Simulation summary

(0001) face of wurtzite-structure ZnO after hydroxylation, carrying 5.6 OH bridges per nm², C atom (bonded to 3 H and Si; one of 2 alike) of intact adsorbed SiMe2(NMe2)2, 0.92 nm⁻² coverage; PBEsol ΔSCF on r2SCAN+rVV10 geometries (remark: not checked against measurements; the slab has an unscreened polarization field; a bond of the surface opens); core-level C 1s binding-energy shift (relative to C bonded to 3 H and Si in gaseous SiMe2(NMe2)2) -2.60 eV
fluorinated m-HfO<sub>2</sub>(-111) slab with 18.3 F atoms per nm² of surface, C atom (bonded to N and 3 C; one of 2 alike) of intact adsorbed SiH2(NHtBu)2, 0.76 nm⁻² coverage; PBEsol ΔSCF on r2SCAN+rVV10 geometries (remark: not checked against measurements; the surface is metastable, as it has a lower form; a bond of the surface opens); core-level C 1s binding-energy shift (relative to C bonded to N and 3 C in gaseous SiH2(NHtBu)2) -0.01 eV
α-cristobalite SiO2(101) with 4.9 single silanols per nm², C atom (in a molecule with no bond to the surface; bonded to 2 H, O and C; one of 3 alike) of intact adsorbed B(OEt)3, coverage 0.61 per nm²; r2SCAN ΔSCF on r2SCAN+rVV10 geometries (remark: not checked against measurements); core-level C 1s binding-energy shift (relative to C bonded to 2 H, O and C in gaseous B(OEt)3) 0.44 eV; initial-state part of the C 1s shift (relative to C bonded to 2 H, O and C in gaseous B(OEt)3) 1.14 eV; final-state (screening) part of the C 1s shift (relative to C bonded to 2 H, O and C in gaseous B(OEt)3) -0.70 eV